First-principles data

When tetragonal RuIrGeSi in P4mm is calculated with PBE, the atomic volume is 13.8 Å^3/atom.
We ran HSE06 on ScTaO4 in P21/c and found that its calculated smallest direct gap is 5.234 eV.
We ran PET-OMat-S (machine-learned potential) on trigonal HfSi3C2Ge2 in P3m1 and found that its lowest ω_opt(Γ) (< 0 if imaginary) is 58.95 cm^-1.
We ran PBE on rhombohedral Sr2NI in R-3m (constrained to the Ba2NI lattice) (remark: without LO-TO splitting) and found that its highest optical phonon frequency at Γ is 293 cm^-1.
When hexagonal ZrWN2 in P-6m2 is calculated with PBEsol, the lattice constant a is 3.640 Å, the unit-cell parameter c is 4.381 Å, the D_calc is 10.01 g cm⁻³ and the nearest-neighbor distance averaged over all atoms is 2.102 Å.
We ran PBE on a two-dimensional structure of FeCl3 (remark: not the ground state) and found that its largest atomic spin magnetic moment is 3.863 μ_B.
When cubic NaSbF6 in Fm-3m (+1.6% axial strain in the [110] direction) is calculated with PBEsol, the average electron effective mass is 0.91 m₀.
When orthorhombic Pb3HfSn2S9 in Cmmm is calculated with PET-MAD-S 1.6 (machine-learned potential), the lowest ω_opt(Γ) (< 0 if imaginary) is -134.6 cm^-1.
When cubic ScTaReZn in F-43m is calculated with MACE-MPA-0 (machine-learned potential), the formation energy from the elements is -0.17 eV per atom.
We ran PBEsol on trigonal Ba3Si6N4O9 in P3 ((0001)-plane biaxial strain: -3%) (remark: doubtful) and found that its mh* (harmonic average over directions) is 7.831 m₀.
When tetragonal LaSi2TaO8 in I-4 is calculated with HSE06@PBE, the calculated band gap is 4.94 eV.
We ran PET-MAD-S 1.6+D3(BJ) (machine-learned potential) on trigonal ordered GaTe0.25Se0.5S0.25 in P3m1 ((0001)-plane biaxial strain: -3%) and found that its lowest ω_opt(Γ) (< 0 if imaginary) is 18.78 cm^-1.